orthorhombic MnB [Cmcm, No. 63]; PBEsol; D_calc: 6.78 g/cm3; energy above the convex hull of competing phases: -53 meV atom⁻¹; density of states at the Fermi energy: 0.58 per eV per atom [experiment: MnB (Pnma): density = 6.32 g/cm³ (X-ray)]
tetragonal SrMnGe [P4/nmm, No. 129]; r2SCAN+rVV10; D_calc: 4.44 g/cm3; atomization energy per atom: 3.34 eV/atom; density of states at the Fermi energy: 0.704 per eV per atom
monoclinic (NO₂)₈(PBrF₅)(PF₆)₇ [Cm, No. 8], treated as non-magnetic; HSE06+D3; D_calc: 2.52 g/cm3
hexagonal Hf₄AlSb₂N₂ [P6₃/mmc, No. 194], treated as non-magnetic; r2SCAN+rVV10; D_calc: 10.39 g/cm3; atomization energy per atom: 6.13 eV/atom; density of states at the Fermi energy: 0.272 per eV per atom
orthorhombic La₂Pt [Pnma, No. 62]; r2SCAN; D_calc: 7.62 g/cm3; energy above the convex hull of competing phases: 83 meV atom⁻¹; atomization energy per atom: 5.35 eV/atom; density of states at the Fermi energy: 1.04 per eV per atom
TlScS2 [R-3m]; r2SCAN+rVV10; D_calc: 5.69 g/cm3; energy above the convex hull of competing phases: -27 meV atom⁻¹; atomization energy per atom: 4.78 eV/atom
La3Tl2 [P42/mnm]; r2SCAN; D_calc: 8.16 g/cm3; energy above the convex hull of competing phases: 54 meV atom⁻¹; atomization energy per atom: 3.63 eV/atom; density of states at the Fermi energy: 0.75 per eV per atom
tetragonal BaZr₄Tc₃Bi [P4/nmm, No. 129]; r2SCAN; D_calc: 7.86 g/cm3; energy above the convex hull of competing phases: 6 meV atom⁻¹; atomization energy per atom: 5.63 eV/atom; density of states at the Fermi energy: 0.64 per eV per atom
Ni12Ge4BTe7 [R3m]; r2SCAN; D_calc: 7.04 g/cm3; energy above the convex hull of competing phases: 115 meV atom⁻¹; atomization energy per atom: 4.02 eV/atom; density of states at the Fermi energy: 0.46 per eV per atom
monoclinic LiMgCdGaO₄ [P2/m, No. 10]; r2SCAN; D_calc: 5.63 g/cm3; energy above the convex hull of competing phases: 83 meV atom⁻¹; atomization energy per atom: 4.39 eV/atom
tetragonal NbNi₄Pb [P4/nmm, No. 129]; r2SCAN; D_calc: 9.69 g/cm3; atomization energy per atom: 4.79 eV/atom; density of states at the Fermi energy: 0.384 per eV per atom
MgBeC [P63/mmc]; r2SCAN; D_calc: 2.64 g/cm3; atomization energy per atom: 4.34 eV/atom
tetragonal MgBeS₂ [I4̄2d, No. 122]; r2SCAN+rVV10; D_calc: 2.24 g/cm3; energy above the convex hull of competing phases: 76 meV atom⁻¹; atomization energy per atom: 4.36 eV/atom
Li2VCl6 [R-3]; r2SCAN+rVV10; D_calc: 2.50 g/cm3; energy above the convex hull of competing phases: 0 meV atom⁻¹; atomization energy per atom: 3.54 eV/atom
monoclinic AgTa₃V₂O₁₃ [Cm, No. 8]; r2SCAN+rVV10; D_calc: 5.58 g/cm3; energy above the convex hull of competing phases: 26 meV atom⁻¹; atomization energy per atom: 6.62 eV/atom
hexagonal TiW₂N₃ [P6̄2c, No. 190]; r2SCAN; D_calc: 12.80 g/cm3; energy above the convex hull of competing phases: 59 meV atom⁻¹; atomization energy per atom: 6.74 eV/atom; density of states at the Fermi energy: 0.39 per eV per atom
monoclinic BaBiO₃ [P2₁/c, No. 14]; r2SCAN; D_calc: 7.50 g/cm3; energy above the convex hull of competing phases: 70 meV atom⁻¹; atomization energy per atom: 4.49 eV/atom [experiment: BaBiO3 (orthorhombic): density = 7.88 g/cm³]
tetragonal Ti₂Ru₈AlSi₅ [P4/mmm, No. 123]; r2SCAN; D_calc: 8.66 g/cm3; energy above the convex hull of competing phases: 22 meV atom⁻¹; atomization energy per atom: 6.25 eV/atom; density of states at the Fermi energy: 0.26 per eV per atom
monoclinic Mo₂Se₃S₄ [C2, No. 5]; r2SCAN+rVV10; D_calc: 4.43 g/cm3; energy above the convex hull of competing phases: 38 meV atom⁻¹; atomization energy per atom: 4.21 eV/atom
monoclinic Zr₂O₃S [P2₁, No. 4]; r2SCAN; D_calc: 5.05 g/cm3; energy above the convex hull of competing phases: 105 meV atom⁻¹; atomization energy per atom: 6.97 eV/atom
trigonal LuCuZn₂O₄ [P3̄m1, No. 164]; r2SCAN; D_calc: 6.91 g/cm3; energy above the convex hull of competing phases: 27 meV atom⁻¹; atomization energy per atom: 4.91 eV/atom
L12 Pt₃Sn [Pm3̄m, No. 221]; PBEsol; D_calc: 18.18 g/cm3; energy above the convex hull of competing phases: -72 meV atom⁻¹; density of states at the Fermi energy: 0.32 per eV per atom
tetragonal Al₂BiAs [I4̄2d, No. 122]; r2SCAN+rVV10; D_calc: 5.23 g/cm3; atomization energy per atom: 3.53 eV/atom
trigonal InAs₅O₉ [P3̄, No. 147]; r2SCAN+rVV10; D_calc: 3.98 g/cm3; energy above the convex hull of competing phases: 116 meV atom⁻¹; atomization energy per atom: 4.19 eV/atom
perovskite ScCrO₃; r2SCAN+U; D_calc: 4.83 g/cm3; energy above the convex hull of competing phases: 23 meV atom⁻¹
hexagonal InN [P6₃mc, No. 186]; r2SCAN+rVV10; D_calc: 6.91 g/cm3; energy above the convex hull of competing phases: 9 meV atom⁻¹; atomization energy per atom: 3.86 eV/atom [experiment: InN (wurtzite, P63mc): density = 6810 kg/m³ (300 K), cohesive energy = 3.99 eV per atom]
monoclinic Al₆AsP₅ [C2, No. 5]; r2SCAN+rVV10; D_calc: 2.60 g/cm3; energy above the convex hull of competing phases: 2 meV atom⁻¹; atomization energy per atom: 4.31 eV/atom
tetragonal CaScSb [P4/nmm, No. 129]; r2SCAN+rVV10; D_calc: 4.24 g/cm3; atomization energy per atom: 4.05 eV/atom; density of states at the Fermi energy: 0.24 per eV per atom
orthorhombic CsTi₁₅AlSn₄Bi₄ [Amm2, No. 38]; r2SCAN+rVV10; D_calc: 6.55 g/cm3; atomization energy per atom: 4.42 eV/atom; density of states at the Fermi energy: 0.72 per eV per atom
Lu2Te3 [R-3m]; r2SCAN+D4; D_calc: 7.31 g/cm3; energy above the convex hull of competing phases: 72 meV atom⁻¹ [experiment: Lu2Te3 (Fddd): density = 7.8 g/cm³]
rhombohedral K₂Na₆Mg₇ZnH₂₄ [R3̄, No. 148]; r2SCAN; D_calc: 1.75 g/cm3; energy above the convex hull of competing phases: 25 meV atom⁻¹; atomization energy per atom: 2.22 eV/atom
monoclinic NaLiSn₂N₂ [Pm, No. 6]; r2SCAN+rVV10; D_calc: 4.99 g/cm3; energy above the convex hull of competing phases: 35 meV atom⁻¹; atomization energy per atom: 3.47 eV/atom